- Si hopping along Si⁰-Si¹⁺-O at a Si(110)/SiO2 interface, model C (entry 47: Si-Si 2.35 Å, Si-O-Si 141°) at +3.2% strain: DFT-HSE06 formation energy referenced to the atom in crystalline Si 4.17 eV, reaction energy ΔE for the diffusion step -1.63 eV, migration barrier height ΔE_m 0.7 eV